Calculated properties

CaPbHfTiO6 (space group P-42_1m, tetragonal) by MACE-MPA-0 (machine-learned potential) → volume 12.8 Å³ per atom
InAlO3 (space group R32, rhombohedral), +0.5% (0001) biaxial strain by PBE+D3(BJ) → calculated band gap 2.52 eV
ordered W0.75Mo0.25Se2 (space group Pmm2, orthorhombic), -0.75% (010) biaxial strain by PBE+D3(BJ) → volume 19.5 Å³ per atom
cubic barium titanate by HSEsol → calculated smallest direct gap 3.183 eV [experimental value: band gap = 3.41 eV (thermal gap from high-temperature equilibrium conductivity (above 600 C), conductivity minimum vs PO2)]
niningerite (magnesium sulfide) by GGA-PBE → shear modulus (Hill average) 52.25 GPa, Young's modulus (Hill average) 127.2 GPa, elastic constant C11 140.7 GPa, elastic constant C12 41.88 GPa, elastic constant C44 54.23 GPa
alpha-quartz SiO2 (space group P3221), +2% uniaxial strain along [1-100] by AM05 → energy relative to the unstrained cell 0.825 meV/atom, uniaxial stress, positive in tension 1.467 GPa
Na3SbS4 (space group I-43m) by LDA → calculated band gap 1.68 eV
hcp Ag (space group P63/mmc), +1.5% biaxial strain in the (11-20) plane, other dimensions held by r²SCAN (remark: doubtful: the k-mesh, or the interpolation on it, may be too coarse) → energy relative to the unstrained cell 5.445 meV/atom, mean in-plane stress, positive in tension 3.189 GPa